Calculated properties

| compound | symmetry | system | theory | remark | result |
|---|---|---|---|---|---|
| zinc-blende GaAs | F-43m | S on As's site, charge +1, atom: As with 4 Ga at 2.44 to 2.47 Å, 4.0 Å from the defect | HSE06 ΔSCF on r2SCAN geometries | such values missed their lab check; one k-point can split like atoms by about 0.3 eV | E$_B$(As 3d) − E$_B$(As 3d, perfect crystal) 0.28 eV |
| gallium(III) nitride | - | complex of an arsenic-for-nitrogen substitution and interstitial gallium ($\mathrm{As_{N}}$–$\mathrm{Ga_{i}}$), charge +3, atom: As with 5 Ga at 2.29 to 2.46 Å, part of the defect | PBEsol ΔSCF on r2SCAN geometries | such values missed their lab check | ΔE$_B$(As 3d) relative to As_Ga (q = +2) -2.99 eV |
| aluminum arsenide | - | hydrogen interstitial ($\mathrm{H_{i}}$), charge +1, atom: As with 1 H at 1.54 Å and 3 Al at 2.48 Å, 1.5 Å from the defect | PBEsol ΔSCF on r2SCAN geometries | such values missed their lab check | E$_B$(As 3d) − E$_B$(As 3d, perfect crystal) 1.07 eV |
| zinc-blende boron arsenide | - | silicon-for-arsenic substitution ($\mathrm{Si_{As}}$), charge -1, atom: As with 4 B at 2.07 Å, 3.4 Å from the defect | r2SCAN ΔSCF | such values missed their lab check | E$_B$(As 3d) − E$_B$(As 3d, perfect crystal) -0.46 eV; initial-state contribution to the As 3d core-level shift relative to the perfect crystal -0.45 eV; final-state contribution to the As 3d core-level shift relative to the perfect crystal -0.01 eV |
| CuAu-I ordered InGaAs$_2$ | - | silicon-for-gallium substitution ($\mathrm{Si_{Ga}}$), In and Ga in alternate (001) planes (the real alloy is mostly random), charge +1, atom: As with 1 Si at 2.40 Å, 1 Ga at 2.53 Å and 2 In at 2.66 Å, 2.4 Å from the defect | PBEsol ΔSCF on r2SCAN geometries | such values missed their lab check; one k-point can split like atoms by about 0.3 eV | E$_B$(As 3d) − E$_B$(As 3d, perfect crystal) 0.47 eV |
| germanium | - | complex of substitutional arsenic and a fluorine interstitial ($\mathrm{As_{Ge}}$–$\mathrm{F_{i}}$), at the measured lattice, charge 0, atom: As with 4 Ge at 2.48 to 2.67 Å, part of the defect | PBEsol ΔSCF on r2SCAN geometries | such values missed their lab check; one k-point can split like atoms by about 0.3 eV; less sure, as charge may have moved towards the hole | ΔE$_B$(As 3d) relative to As_Ge (q = +1) -0.50 eV |
| fully strained AlAs epilayer on GaAs(001) | - | mean line of the regular As atoms inside the AlAs in a stack | r2SCAN ΔSCF on HSE06 geometries | one small model of the interface; includes this model's interface dipole | ΔE$_B$(As 3d) referenced to the average line position inside the GaAs -0.07 eV |
| Al2O3 on As-terminated In0.5Ga0.5As(001) | - | As atom (bonded to 1 As at 2.55 Å, 1 Ga at 2.59 Å and 1 In at 2.76 Å; 0.0 Å from the defect's centre; 0.9 Å into the In0.5Ga0.5As from the interface) at an As dangling bond (backed by one Al, one Ga and one In) (charge +1; 0.9 Å into the In0.5Ga0.5As from the interface) in a stack | HSE06 ΔSCF | atoms' shifts narrowly missed their lab check; one small model of the interface; the alloy is an ordered stand-in; atoms move off their sites; the defect has rebonded away from its first site | As 3d CLS vs. the mean BE in the defect-free In$_{0.5}$Ga$_{0.5}$As interior 0.88 eV |